RbCdIrI₄Cl₂ [#5] by DFT-LDA => computed band gap 1.53 eV
HfVSi₂O₇ [#5] by HSE06 hybrid DFT => computed band gap 3.39 eV
CoInSn₄ [#123] by HSEsol => computed band gap 0.00 eV
NbMoS₃Se [#156] by r2SCAN+rVV10 => computed band gap 0.00 eV